Compound  Space group  Case  Theory  Remark  Result
monoclinic Cu2HgSnSSe3  No. 8  In on the Sn site, 1 out of 4  PET-MAD-S 1.6+D3(BJ) (machine-learned potential)  -  substitution energy E_sub -0.59 eV
FeCoPt2  I4/mmm  (100) surface, 7.5 Å film  r2SCAN meta-GGA  doubtful: it includes the strain energy of another functional's geometry  surface energy σ 2.34 J/m^2
tetragonal CoCu3Al4  No. 123  -  MACE-MPA-0 (machine-learned potential)  -  K0 136 GPa
half-Heusler ScNiSb  F-43m  (110) surface, 6.4 Å film  r2SCAN meta-GGA  -  surface energy σ 1.52 J/m^2
Ba3Ag2Sn2  -  slab cut parallel to the (001) plane, about 8 Å thick, orientation given in the ordered crystal's axes, with indium in place of the outermost tin  HSEsol  -  computed Eg 0.00 eV
V8N  P42/mnm  (100) surface, 8.6 Å film  HSE06 hybrid DFT  doubtful: it includes the strain energy of another functional's geometry  surface energy σ 3.01 J/m^2
cubic Ca6TaO8  No. 225  -  HSE06 hybrid DFT  -  density of states N(E) averaged over approximately EF ± 0.4 eV 0.281 states/eV per atom; G_VRH 70.80 GPa; Young's modulus (Voigt–Reuss–Hill average) 174.2 GPa; elastic stiffness c11 198.8 GPa; elastic stiffness c12 62.00 GPa; elastic stiffness c44 72.45 GPa
tetragonal CaCo2Si2N(100)  No. 139  3.7 Å thick layer  DFT (PBEsol)  doubtful  spin polarization ratio near the Fermi energy -39.78 %
orthorhombic Mo5RuPtAl  No. 25  Ni on the Pt site, 1 out of 4  DFT (PBEsol)  -  substitution energy E_sub 0.61 eV
monoclinic AlSb(010)  No. 8  8.0 Å thick layer  HISS  doubtful: it includes the strain energy of another functional's geometry  surface energy σ 0.06 J/m^2
monoclinic FrCuAs(010)  No. 12  8.3 Å thick layer  r2SCAN+SOC  -  density of states N(E) averaged over approximately EF ± 0.2 eV 0.943 states/eV per atom
monoclinic Mg2Ga2Al3(100)  No. 12  9.5 Å thick layer  PET-OMat-S (machine-learned potential)  -  surface energy σ 0.62 J/m^2
trigonal Ba5Sr2Au2(11-20)  No. 164  8.9 Å thick layer  MACE-MPA-0 (machine-learned potential)  -  surface energy σ 0.30 J/m^2
hexagonal MoTaS2Se2  No. 187  neutral Ta self-interstitial, 24-atom supercell, elemental reference states  r2SCAN+D3(BJ)  -  defect formation enthalpy ΔHf 0.27 eV
rhombohedral BaVS2O8  No. 148  Cr on the vanadium site, 1 out of 4  DFT (PBEsol)  -  M_tot per cell 13 Bohr magnetons; maximum local spin moment 3.315 Bohr magnetons
orthorhombic Y5Pt2Ag  No. 69  Ir on the Pt site, 1 out of 8  DFT (PBEsol)  -  substitution energy E_sub 0.56 eV
GaAlS3  P1  neutral Al vacancy (4-fold site), 30-atom cell, from the pure elements  r2SCAN meta-GGA  -  defect formation enthalpy ΔHf 5.30 eV
tetragonal Mn4CuAl5  No. 123  neutral Cu vacancy, 40 atoms/cell  N12  -  density of states N(E) averaged over approximately EF ± 0.4 eV 0.580 states/eV per atom; spin polarization ratio near the Fermi energy -29.48 %; M_tot per cell 36.16 Bohr magnetons; maximum local spin moment 2.309 Bohr magnetons
Ga2Al3N4P  R3m  neutral N vacancy (site 2 of 4), 30-atom cell  r2SCAN meta-GGA  -  average nearest-neighbor outward relaxation at the defect site -0.158 Å; largest host-atom relaxation distance 0.517 Å
tetragonal CuIn  No. 87  neutral interstitial He atom, supercell size: 24 atoms, chemical potential limit: In-rich  PET-MAD-S 1.6 (machine-learned potential)  -  defect formation enthalpy ΔHf 1.01 eV
tetragonal WCo2Ni(100)  No. 139  9.0 Å thick layer  DFT-LDA  -  vacuum work function 5.12 eV
monoclinic SrHBr2  No. 6  -  r2SCAN meta-GGA  -  K0 22 GPa
PdPtSn  P-62m  Al substituting for Sn (next to 6 Pd and 3 Pt), 1 in 9  DFT (PBEsol)  doubtful: it relaxed to a cell whose proportions differ from the given one's by over 8%  substitution energy E_sub -0.74 eV
Ti2TaBi  -  (110) film, about 12 Å thick  HSE06 hybrid DFT  -  computed Eg 0.00 eV
tetragonal Al2PAs(110)  No. 122  7.9 Å thick layer  r2SCAN+D3(BJ)-ATM  doubtful: it includes the strain energy of another functional's geometry  surface energy σ 1.05 J/m^2
K2NaZnF6  Fm-3m  (110) surface, 5.9 Å film  HSE06 hybrid DFT  -  density of states N(E) averaged over approximately EF ± 0.2 eV 0.411 states/eV per atom
trigonal Zr4CN3  No. 164  -  DFT (PBEsol)  -  elastic stiffness c33 538.0 GPa; elastic stiffness c44 126.2 GPa; isotropic Poisson ratio (VRH) 0.246; longitudinal wave velocity of the polycrystalline aggregate 7.969 km/s; transverse wave speed cT in a polycrystalline solid 4.626 km/s; Debye temperature ΘD from the average sound velocity 667.0 K
triclinic Hg6AsP3Cl4  No. 1  -  rev-vdW-DF2  -  formation enthalpy -0.30 eV atom⁻¹
cubic Co3Si7  No. 229  Ge on the Si site (4-fold site), 1 out of 28  vdW-DF-cx  -  computed HOMO-LUMO energy gap ΔEHL 0.136 eV
monoclinic Sr2Pt2Al3GaSi2  No. 5  -  DFT (PBEsol)  -  mean atomic volume 19.4 Å³ per atom
Rb2NiF4  I4/mmm  -  AM05  -  maximum local spin moment 1.498 Bohr magnetons
orthorhombic YInO3  No. 62  -  DFT (PBEsol)  -  formation enthalpy -2.60 eV atom⁻¹